We ran DFT-r2SCAN on ordered Mg<sub>1.5</sub>Zn<sub>1.5</sub>Al<sub>4</sub> in Immm, #71 and found that its electrons per atom (filled shells, Zn 3d) is 9.9, its band centre from the Fermi level (filled shells, Zn 3d) is -8.03 eV, its electrons per atom (filled shells, Al 3p) is 2.6 and its band centre from the Fermi level (filled shells, Al 3p) is -3.72 eV.
We ran DFT-r2SCAN on BiRhO<sub>3</sub> in R3c, #161 and found that its distance to the next valence band is 0.19 eV.
When Li<sub>2</sub>Pr<sub>2</sub>Ge<sub>3</sub> in Cmcm, #63 is calculated with DFT-r2SCAN, the permittivity at 633 nm (ε1) is 10 and the permittivity at 633 nm (ε2) is 19.
When V4SnC2P in P-6m2 is calculated with DFT-r2SCAN, the log moment slope with log volume is 5.92 and the hydrostatic bulk modulus is 182 GPa.
We ran r2SCAN+rVV10 on Sn<sub>4</sub>BiSb<sub>2</sub> in R-3m, #166 and found that its bulk modulus is 48 GPa.
When ScZrGa<sub>6</sub> in P4/mmm, #123 is calculated with DFT-r2SCAN, the electrons per atom (filled shells, Ga 4p) is 2.0 and the band centre from the Fermi level (filled shells, Ga 4p) is -4.08 eV.
We ran DFT-r2SCAN on Ti<sub>2</sub>NiCu<sub>3</sub> in Fddd, #70 and found that its states at the Fermi level is 0.28 per eV per atom.
When AgP<sub>2</sub> in P2<sub>1</sub>/c, #14 is calculated with r2SCAN shifted to the HSE06 gap, the theoretical onset above band gap is 0.44 eV, the onset of direct absorption at 10 per μm is 2.18 eV, the direct absorption at 589 nm is 6.9 per μm and the efficiency of an ideal solar cell 0.5 μm thick by direct absorption is 22.5 %.
When Rb2BaOs2O7 in I4/mmm is calculated with DFT-r2SCAN, the Neel temperature is 457 K, the mean field temperature is 771 K, the Curie Weiss temperature is -628 K, the magnon bandwidth is 187 meV and the fastest magnon speed is 69 km/s.
When LaRh2Cu2B in Cmm2 is calculated with DFT-r2SCAN, the reflectance (450 nm) is 50 %, the reflectance (550 nm) is 55 %, the reflectance (633 nm) is 55 % and the reflectance (650 nm) is 55 %.
When Sr2NpVO6 in P21/c is calculated with DFT-r2SCAN, the site moments (Np) is 1.96 μB and the site moments (V) is 1.37 μB.
We ran DFT-r2SCAN on BaAg6In6 in Immm and found that its states at the Fermi level per eV per atom of its element (Ba 5d) is 0.67, its states at the Fermi level per eV per atom of its element (Ag 4d) is 0.046, its states at the Fermi level per eV per atom of its element (In 5s) is 0.068 and its states at the Fermi level per eV per atom of its element (In 5p) is 0.35.